NbMoCo2 [Cmmm, No. 65] by HSE06 -> density of states within about 0.2 eV of the Fermi level 0.663 states/eV per atom, mean Fermi velocity 5.830 10⁵ m/s
Cu2SiS2Se [Imm2, No. 44] by HSE06 (remark: doubtful) -> hole mass (harmonic mean over directions) 1.053 m_e
TiPtNiZn [I-4m2, No. 119], under uniaxial strain of -2.25% in the [100] direction, other dimensions fixed by r2SCAN -> mean Fermi velocity 1.792 10⁵ m/s, energy relative to the unstrained cell 4.888 meV/atom, uniaxial stress, positive in tension -5.369 GPa
PtNi [R-3m, No. 166], +1% biaxial strain parallel to (11-20) by HSE06 (remark: without LO-TO splitting) -> top optical phonon 215 cm-1
ordered Cd0.5Zn0.5Rh [Fm-3m, No. 225] by LDA -> density of states within about 0.2 eV of the Fermi level 0.864 states/eV per atom
Cd3Zn3S2Te4 [P3m1], +1.12% shear strain between [1-100] and [0001] by GW (G0W0 from r2SCAN) -> computed band gap 1.0 eV
VTiCN [R-3m, No. 166] by MGGAC -> density of states within about 0.2 eV of the Fermi level 0.433 states/eV per atom
SbSI [C2/m] by r2SCAN+D3(BJ) -> energy of formation -0.5 eV/atom; vs measured: SbSI (phase not stated): formation enthalpy = -25.4 kcal/mol, or -0.367 eV/atom (vapour pressure measurement)
TaCuZn2 [P4mm, No. 99] by HSE06 -> density of states within about 0.2 eV of the Fermi level 0.319 states/eV per atom, mean Fermi velocity 7.856 10⁵ m/s
Pt2AuZn3 [P4/mmm, No. 123] by PET-OMAD-S (machine-learned potential) (remark: without LO-TO splitting) -> top optical phonon 210 cm-1
CdHgZn4S6 [P3m1, No. 156] by PBEsol -> lowest optical phonon at the zone centre (negative if imaginary) 24.38 cm⁻¹
YLuO2H2 [P-4m2, No. 115] by LDA -> mean electron mass 0.64 m_e
BeHg2Zn2Se5 [I-4m2, No. 119] by HSE06 -> lattice constant a 4.040 Å, lattice constant c 29.53 Å, density 6.447 g/cm³, mean distance to the nearest neighbour 2.456 Å, shortest distance from Zn to its first shell of neighbours 2.462 Å, longest distance from Zn to its first shell of neighbours 2.472 Å
PtAl [Pmmn, No. 59] by HSE06 -> lowest optical phonon at the zone centre (negative if imaginary) 38.34 cm⁻¹
ordered InAs0.25P0.75 [Pm-3m, No. 221], +2% uniaxial strain parallel to [110] by OFR2 -> volume 21 Å³/atom
Ga5N3O3 [Pmm2, No. 25] by PBEsol -> static permittivity 10